tricarbonyl(1,3-cyclohexadiene)ruthenium adsorbed on Ru(0001), with a quarter layer of O in hcp hollows (2×2), coverage 0.99 per nm², intact by r2SCAN+rVV10 (remark: not checked against measurements) => adsorption energy (negative if bound) -3.80 eV
CH₂CHOH/Mo(110) adsorption system by optB88-vdW//rev-vdW-DF2 (remark: the same calculation in rev-vdW-DF2 missed its lab check) => adsorption energy (negative if bound) -1.76 eV, formation energy (against CH4(g), H2O(g) and H2(g)) 1.15 eV
HF adsorbed on bare NiAl(110), coverage 1.08 per nm², intact by vdW-DF2 (remark: the same calculation in r2SCAN+rVV10 missed its lab check) => adsorption energy (negative if bound) -0.21 eV
adsorbed WCl₆ on the hydroxylated (1̄11) surface of monoclinic HfO₂, with 2.3 terminal and 2.3 bridging OH groups per nm², molecularly adsorbed at 0.76 per nm² by rev-vdW-DF2//r2SCAN+rVV10 (remark: not checked against measurements; at best metastable, as a reacted form is lower in r2SCAN+rVV10; a bond of the surface opens) => adsorption energy (negative if bound) -1.01 eV